Computed values

| Formula | Symmetry | System | Functional | V/N [Å3/atom] |
|---|---|---|---|---|
| ordered Sc0.5Al0.5N | #12 | -3% [001] uniaxial strain | DFT-PBE | 9.9 |
| Ti2NbHfSi4 | #47 | under 7.5 GPa pressure | DFT-r2SCAN | 14.8 |